When K4GaB3C4 (Imm2, No. 44) is calculated with LDA, the density of states within about 0.4 eV of the Fermi level is 0.157 states/eV per atom.